PBEsol predicts that Si: the Si(001) surface with 1 As, 2 Cl and 2 H added, structure efc700 has a relative energy (starting structure = 0) of -0.79 eV. DFT-r2SCAN predicts that HfO2: monoclinic HfO2 with 1 F, 3 O and 1 Si added, and 1 Hf removed, in charge state −1, structure c874a1 has a relative energy (starting structure = 0) of 0.12 eV. PBEsol predicts that GaN: GaN with 1 C, 1 Mg and 1 H added, and 1 Ga and 2 N removed, structure 55bd2a has a relative energy (starting structure = 0) of -1.23 eV. PBEsol predicts that MgO: MgO with 4 H added and 1 Mg removed, in charge state +2, structure 92ddd9 has a relative energy (starting structure = 0) of -0.83 eV. DFT-r2SCAN gives ZrO2: monoclinic ZrO2 with 2 C and 1 Y added, and 1 Zr removed, in charge state −1, structure 1041e8 a relative energy (starting structure = 0) of -4.06 eV. PBEsol predicts that TiN: the TiN(001) surface with 2 O, 1 W and 3 H added, structure cc15c0 has a relative energy (starting structure = 0) of -8.48 eV. DFT-r2SCAN gives C: diamond with 1 S, 2 Si and 1 H added, and 3 C removed, in charge state −1, structure 78d255 a relative energy (starting structure = 0) of -0.98 eV. PBEsol gives AlN: AlN with 1 Ge added, and 1 Al and 2 N removed, in charge state −1, structure 7ed57e a relative energy (starting structure = 0) of -0.90 eV. PBEsol predicts that SiO2: α-quartz with 1 C and 3 N added, and 2 O removed, structure a0afcb has a relative energy (starting structure = 0) of -0.34 eV. DFT-r2SCAN predicts that SiC: 4H-SiC with 3 N added and 1 C removed, structure 156669 has a relative energy (starting structure = 0) of -1.97 eV. PBEsol gives In2O3: In2O3 with 2 F and 1 H added, in charge state −1, structure 496e74 a relative energy (starting structure = 0) of -0.06 eV. PBEsol predicts that Ru: the Ru(0001) surface with 1 C, 1 Ru and 3 H added, structure 1e02d0 has a relative energy (starting structure = 0) of -0.69 eV.